DFT results

L12 CrPd3, +0.8% biaxial strain in the (001) plane by HSE06 hybrid DFT -> net magnetic moment 0.17 μB per atom
BiFe2LaO6 (space group Pmn21) by r2SCAN meta-GGA -> net magnetic moment 1.00 μB per atom
BiCa2O6Os (space group R-3) by TASK -> net magnetic moment 0.30 μB per atom
VFeCoGa (space group F-43m), -0.8% uniaxial strain along [001] by r2SCAN meta-GGA (remark: doubtful) -> net magnetic moment 0.26 μB per atom